We ran r2SCAN on rhombohedral MoTi₂ZrN₄ (No. 160) (-1% biaxial strain in the (0001) plane) and found that its E(ε) − E(0) is 3.070 meV per atom and its average in-plane stress (tensile positive) is -4.438 GPa.
We ran CHGNet 0.3.0 (machine-learned potential) on cubic CuAu (No. 221) (+1.2% biaxial strain in the (001) plane) and found that its E(ε) − E(0) is -0.096 meV per atom and its average in-plane stress (tensile positive) is -0.047 GPa.